Calculated properties

Task: estimate the LAK on r2SCAN geometries result for a Zn atom (bonded to 5 O at 1.99 to 2.21 Å) in amorphous InGaZnO4 (cooled at 270 K/ps) (defect-free, quenched sample 2) (remark: such values missed their lab check; a learned potential made the glass).
Answer: ⁶⁷Zn NQCC (C_Q) -19.1 MHz